When CrAg5P [No. 123] is calculated with MACE-MPA-0 (machine-learned potential) (remark: not the ground state), the enthalpy of formation is 0.27 eV per atom.
When HfV2N [No. 36] is calculated with MACE-MPA-0 (machine-learned potential), the enthalpy of formation is -0.77 eV per atom.